Computed values

When the (10-12) surface of Mn4FeGe3 (space group P-31m) is calculated with DFT-r2SCAN, the surface energy is 1.28 J/m2.
We ran r2SCAN+rVV10 on Cmc21 Ge2ON2(100) on R-3m RbHoO2(0001) and found that its work of separation is 0.912 J/m², its shortest distance across is 2.71 Å and its interface dipole is 6.96 eV.